Computed values

| compound | case | theory | remark | result |
|---|---|---|---|---|
| amorphous In-Ga-Zn oxide (In:Ga:Zn = 1:1:2) | Zn atom (with a share of the trapped electrons; neighbours O at 1.91, 1.98 and 2.08 Å; nearest metal Zn at 2.61 Å; 4.59 Å from the defect) at interstitial H (charge -1; as a hydroxyl; nearest metals In at 2.5 Å, In at 2.6 Å, Zn at 2.6 Å, Zn at 2.8 Å and In at 2.9 Å) | r2SCAN | a learned potential made the glass; metals trap two of the electrons, and in HSE06 such forms are almost never as stable as charge +1 | gain of s electrons in the atom's sphere (relative to the same atom without the defect) 0.04 |
| aqueous cleavage of the Sn-O bond of Sn(OH)3-OSn(OH)2CH3 (a cluster model of a tin-oxo resist) by F⁻ | 3 further explicit waters, etchant at 1 mol/L, a path on which the metal first binds the new group | ωB97M-V/SMD//B3LYP-D4 | this method missed its lab check; the metal has fewer neighbors than in many solids, so may react far more easily than its film; the metal may hold too few waters; ωB97M-V's barriers on metals are below measured ones; forms with a further bridge, which can be much lower, were left out | gas-phase electronic part of the Gibbs energy barrier at 25 °C 31.4 kJ/mol; continuum solvation part of the Gibbs energy barrier at 25 °C 16.8 kJ/mol; zero-point part of the Gibbs energy barrier at 25 °C 1.4 kJ/mol; thermal enthalpy part of the Gibbs energy barrier at 25 °C -2.5 kJ/mol; entropic (-TΔS) part of the Gibbs energy barrier at 25 °C 3.4 kJ/mol |
| pyridine adsorbed on diamond(100)-(2×1), with one H on each dimer atom | coverage 0.99 per nm², intact | r2SCAN+rVV10 | not checked against measurements | adsorption energy (negative if bound) -0.41 eV |
| the aqueous cleavage of the Si-O bond of Si(CH3)3-OSiH3 (a cluster model of a low-k organosilicate) by H2SO4 | 3 further explicit waters, etchant at 1 mol/L, its parts already together, direct path with no adduct | r2SCAN-D4/SMD//B3LYP-D4 | this method missed its lab check | Gibbs energy of the reactant complex relative to the separated reactants (25 °C) 23.5 kJ/mol; Gibbs energy of the transition state relative to the separated reactants (Si-O forms, Si-O breaks and 2 H transfers, 25 °C) 100.4 kJ/mol; Gibbs energy of the product complex relative to the separated reactants (25 °C) 26.3 kJ/mol |